Calculated properties

Crystal  Space group  System  Theory  Remark  Result  experiment
In2O3  Pbcn, #60  (010)-oriented surface, 11.1 Å thin film  r2SCAN  -  electron affinity 5.89 eV  In2O3 (Ia-3): electron affinity 4.5 eV
HfRhPtZn  I-4m2  Au substituting for Pt, 1 in 8  HISS  -  density of states within about 0.4 eV of the Fermi level 0.242 states/eV per atom  -
Ti2CSb  R-3m, #166  B dopant on a C site, on 1 of 7 sublattice sites  HSE06  -  density of states within about 0.4 eV of the Fermi level 0.616 states/eV per atom  -
RhTeCl  C2/m, #12  isolated sheet, thickness of 2 layers  rVV10  -  mean electron effective mass 0.44 m_e  -
Sr3NiAu  C2/m  (010) surface, 8.2 Å film  HSE06  -  computed band gap 0.00 eV  -
SrCuP  P6_3/mmc, #194  As dopant on a P site, on 1 of 8 sublattice sites  r2SCAN  -  lattice constant a 4.124 Å; lattice constant c 8.526 Å; mean distance from the doped site to its 3 nearest neighbours 2.459 Å; change in volume per atom 0.976 %  -
α-Sr2CuB2O6  -  neutral O vacancy (site 1 of 3), 44-atom supercell, referenced to the pure elements  SevenNet-l3i5 (machine-learned potential)  -  formation energy 3.48 eV  -
Rh3Co7  Amm2  -  LDA  doubtful: it includes the strain energy of another functional's geometry  formation energy 0.09 eV/atom  -
ScIrRh6  Fm-3m, #225  Zr dopant on a Sc site, on 1 of 4 sublattice sites  HSE06  -  substitution energy 0.04 eV  -
VGeSb  P4/nmm, #129  (100)-oriented surface, 7.2 Å thin film  HSE06  -  computed band gap 0.00 eV  -
NbAu4  I4/m, #87  -  PET-OMat-S (machine-learned potential)  -  volume 17.8 Å³/atom  -
Ir2ZnGa  Fm-3m, #225  neutral Ir vacancy, 32-atom supercell, referenced to the pure elements  HSE06  doubtful: it includes the strain energy of another functional's geometry  formation energy 1.42 eV  -
Ca2PdAu  P2_1/m, #11  (010)-oriented surface, 4.5 Å thin film  HSE06  -  computed band gap 0.00 eV  -
CaRu2C2  I4/mmm, #139  (100)-oriented surface, 3.8 Å thin film  PBEsol  -  surface energy 1.63 J/m2  -
TiPd4  I4/m, #87  (110)-oriented surface, 4.4 Å thin film  r2SCAN  -  surface energy 1.91 J/m2  -
WNi3Zn2  P4/mmm, #123  (101)-oriented surface, 12.9 Å thin film  r2SCAN  -  mean distance to the nearest neighbour 2.479 Å; distance between the film's outermost nuclei 12.03 Å; shortest distance between two atoms 2.435 Å  -